Calculated properties

compound & system & theory & remark & log10 of the rate coefficient for molecular desorption in s⁻¹ at 150 °C \\
\hline
noncrystalline SiO₂ with a surface Si-CH₃ concentration of 4.1 per nm² & (1-ethyl-1,4-cyclohexadiene)(ethylbenzene)ruthenium adsorbed, 1.45 nm² cell & transition-state theory on rev-vdW-DF2//r²SCAN+rVV10 & not checked against measurements; one patch of a glass that a learned potential made; the slab may have a lower form & 11.8 \\
bare TiN(100) & dicarbonyl(methylcyclopentadienyl)(nitrosyl)molybdenum adsorbed on a full inhibitor layer of bis(dimethylamino)dimethylsilane (bound by SiMe2(NMe2)2 → SiC4H12N* + C2H6N*; 1.1 per nm²), 1.78 nm² cell & transition-state theory on optB88-vdW//r²SCAN+rVV10 & not checked against measurements; it binds more strongly between the inhibitors; with estimated vibrations & 3.8 \\
clean Cu(111) surface & tetraisopropoxohafnium adsorbed on a full inhibitor layer of acetic acid (bound by AcOH → C2H3O2* + ½ H2; 6.7 per nm²), less one molecule per cell,, 1.48 nm² cell & transition-state theory on rev-vdW-DF2//r²SCAN+rVV10 & not checked against measurements; with estimated vibrations & 12.7 \\
a-HfO₂ slab with 6.7 surface OH per nm² & (cyclopentadienyl)tris(dimethylamido)hafnium adsorbed on a full inhibitor layer of octylphosphonic acid (bound by OctPO3H2 + OH* → PC8H17O3* + H* + H2O; 5.0 per nm²), 1.19 nm² cell & transition-state theory on r²SCAN+rVV10 & not checked against measurements; one patch of a glass that a learned potential made; the reference layer relaxed to a lower form; with estimated vibrations & 12.9 \\